Calculated properties

Q: What does r²SCAN and r²SCAN+rVV10 give for aluminium thiophosphate [P-42c]?
A: The largest Pockels coefficient is 2.18 pm/V, the largest n3r is 18.3 pm/V and the largest n3r over the permittivity along the field is 3.31 pm/V.

Task: estimate the r2SCAN meta-GGA result for MoSBr [F-43m].
Answer: largest Pockels coefficient 3.34 pm/V, largest n3r 69.0 pm/V, largest n3r over the permittivity along the field 8.38 pm/V and refractive index 2.744

Q: What does r²SCAN and r²SCAN+rVV10 give for AlAgGeSe<sub>4</sub> [I-4]?
A: The largest Pockels coefficient is 5.22 pm/V, the largest n3r is 98.8 pm/V and the largest n3r over the permittivity along the field is 10.6 pm/V.

Task: estimate the r2SCAN meta-GGA result for swedenborgite (Be<sub>4</sub>NaSbO<sub>7</sub>).
Answer: largest Pockels coefficient 1.10 pm/V, largest n3r 6.06 pm/V and largest n3r over the permittivity along the field 0.63 pm/V

Task: estimate the r2SCAN meta-GGA result for CuBi<sub>2</sub>KS<sub>4</sub> [Cmc2<sub>1</sub>].
Answer: largest Pockels coefficient 38.3 pm/V, largest n3r 1209 pm/V and largest n3r over the permittivity along the field 35.7 pm/V

Task: estimate the r²SCAN and r²SCAN+rVV10 result for AlCuGeTe<sub>4</sub> [I-4].
Answer: largest Pockels coefficient 9.77 pm/V, largest n3r 403 pm/V and largest n3r over the permittivity along the field 29.2 pm/V

Task: estimate the r2SCAN meta-GGA result for Zn3MoN4 [Pmn21].
Answer: largest Pockels coefficient 1.95 pm/V, largest n3r 38.0 pm/V and largest n3r over the permittivity along the field 2.75 pm/V

Q: What does r2SCAN meta-GGA give for GaScCa<sub>2</sub>S<sub>5</sub> [Cmc2<sub>1</sub>]?
A: The largest Pockels coefficient is 1.34 pm/V, the largest n3r is 18.0 pm/V and the largest n3r over the permittivity along the field is 1.13 pm/V.

Q: What does r2SCAN meta-GGA give for silver gallium disulfide [Pna2<sub>1</sub>]?
A: The largest Pockels coefficient is 3.31 pm/V, the largest n3r is 52.0 pm/V and the largest n3r over the permittivity along the field is 5.74 pm/V.

Task: estimate the r2SCAN meta-GGA result for ordered Hf<sub>0.25</sub>Zr<sub>0.75</sub>O<sub>2</sub> [I-42m].
Answer: largest Pockels coefficient 0.50 pm/V, largest n3r 5.43 pm/V and largest n3r over the permittivity along the field 0.20 pm/V

Task: estimate the r²SCAN and r²SCAN+rVV10 result for InAsSe<sub>3</sub> [Cmc2<sub>1</sub>].
Answer: largest Pockels coefficient 17.4 pm/V, largest n3r 852 pm/V and largest n3r over the permittivity along the field 18.1 pm/V

Q: What does r2SCAN meta-GGA give for Ca<sub>2</sub>Rb<sub>2</sub>Si<sub>3</sub>O<sub>9</sub> [Pc]?
A: The largest Pockels coefficient is 1.59 pm/V, the largest n3r is 6.19 pm/V and the largest n3r over the permittivity along the field is 0.86 pm/V.